First-principles data

## bare monoclinic WO3(001), reaction H2 → H* + H* (dissociative adsorption), 1.08 nm² cell
r2SCAN+rVV10 results
Bader partial charge of the reacting tungsten atom at the transition state: 3.07 e
Bader partial charge of the reacting oxygen atom at the transition state: -0.98 e